Within HSE06, Cr1 Mg2 N4 Ta1 (#10) (+1.5% strain along the [100] axis, no transverse cell relaxation) is found to have a mean distance to the closest neighbouring atom of 2.126 angstrom, a shortest Mg–neighbor distance in the first coordination shell of 2.198 angstrom and a largest Mg–ligand distance in the first coordination shell of 2.230 angstrom.